Simulation summary

Q: What does ωB97X-V give for the saddle point for the gas-phase NiCl2 + Si2H6 → Ni(SiH3)Cl + SiH3Cl silylation reaction (triplet channel)?
A: The excess of spin-up over spin-down electrons on the first reactant's atoms is 1.67.

Q: What does ωB97X-D3(BJ) give for the transition state of the gas-phase addition MoO2Br2 + HCHO → Mo(HCOO)(OH)Br2 (triplet path, step 1 of 2)?
A: The excess of spin-up over spin-down electrons on the first reactant's atoms is 1.88.

Q: What does ωB97X-D3(BJ) give for an intermediate in the gas-phase ligand-exchange reaction NiCl2 + BH3 → NiHCl + BH2Cl (spin multiplicity 3, containing both old and new bonds)?
A: The excess of spin-up over spin-down electrons on the first reactant's atoms is 1.84.

Task: estimate the ωB97X-D3(BJ) result for an intermediate in the formation of RhF5I and HF from RhF6 and HI by vapor-phase protonolysis (quartet, whose only reacting bonds are the old Rh-F and the new H-F).
Answer: excess of spin-up over spin-down electrons on the first reactant's atoms 1.38

Q: What does ωB97X-D3(BJ) give for the reactant complex of the gas-phase addition MoOCl3 + BH3 → MoH(BH2O)Cl3 (doublet)?
A: The excess of spin-up over spin-down electrons on the first reactant's atoms is 0.98.

Q: What does ωB97X-D3(BJ) give for the transition state of the gas-phase ligand exchange ReCl5 + Si2H6 → ReHCl4 + SiH3SiH2Cl (triplet path)?
A: The excess of spin-up over spin-down electrons on the first reactant's atoms is 1.99.

Task: estimate the ωB97X-D3(BJ) result for the transition state of the gas-phase reaction CoCp2 + Si(NH2)4 → Co(NHSi(NH2)3)Cp + CpH (doublet path; second reactant: a molecular model of an amino group; surface modeled: silicon nitride) (remark: another of the model's groups binds in the highest saddle, which may lie too low).
Answer: excess of spin-up over spin-down electrons on the first reactant's atoms 1.00

Q: What does ωB97X-D3(BJ) give for the first-order saddle point on the gas-phase addition pathway from MoO2Br2 + NH3 to Mo(NH2O)(OH)Br2 (step 1 of 2 along the triplet reaction coordinate)?
A: The excess of spin-up over spin-down electrons on the first reactant's atoms is 1.68.

Q: What does ωB97X-D3(BJ) give for the post-reaction complex of the ligand exchange IrF6 + Al(C2H5)3 → Ir(C2H5)F5 + Al(C2H5)2F in the gas phase (on the quartet potential energy surface)?
A: The excess of spin-up over spin-down electrons on the first reactant's atoms is 2.03.

Task: estimate the ωB97X-D3(BJ) result for the reactant complex of the gas-phase abstraction MoI4 + SiH3 → MoI3 + SiH3I (quartet).
Answer: excess of spin-up over spin-down electrons on the first reactant's atoms 2.69

Q: What does ωB97X-D3(BJ) give for the product complex of the gas-phase oxygen transfer Ir(MeCp) + N2O → IrO(MeCp) + N2 (on the triplet surface)?
A: The excess of spin-up over spin-down electrons on the first reactant's atoms is 1.01.

Q: What does ωB97X-D3(BJ) give for the post-reaction complex of the ligand exchange IrF6 + Zn(C2H5)2 → Ir(C2H5)F5 + Zn(C2H5)F in the gas phase (on the quartet potential energy surface)?
A: The excess of spin-up over spin-down electrons on the first reactant's atoms is 2.07.